With r²SCAN, we obtain for the (10-1) surface of BaCa(CO3)2 [P21/m] (ending in O over BaCO) an outer atoms move out from slab middle (O) of -0.86 Å.